According to DFT (PBEsol), strontium hafnium tin oxide (Sr2HfSnO6) (I4/m) has an εs of 24.

According to DFT (PBE), the (010) facet of tin silicide (SnSi3) (Fmm2) (hydrogen-terminated film, 19.2 Å thick) has a CBM depth below vacuum of 3.9 eV.

According to HSEsol, a neutral P-on-In antisite defect (P_In) (next to 1 As and 3 P) in In3P2As (Imm2) (supercell of 30 atoms) has a calculated largest gap near EF of 0.592 eV and a calculated electronic gap between occupied and empty levels of 0.592 eV.

At the PBEsol+D3(BJ) level, a N atom occupying an O lattice site (N_O) (next to 2 Sn and 1 Zn) in zinc tin oxide (ZnSnO3) (C2/m) (x_N = 16.7%) shows a total spin moment per cell of 1 μ_B and a maximum atom-resolved spin moment of 0.282 μ_B.